Computed values

slab model of the orthorhombic Pca21 Hf₀.₅Zr₀.₅O₂ (110) surface (free-standing, 8 cation layers), polar axis along c, alternating Hf/Zr layers, 3 extra O per 37 Å² on each face, bound as peroxide | r2SCAN+rVV10 (remark: not checked against measurements) | bond length averaged over cation layer 7 counting inward from the surface with the higher vacuum level E_vac: 2.127 Å | bond length averaged over cation layer 8 counting inward from the surface with the higher vacuum level E_vac: 2.137 Å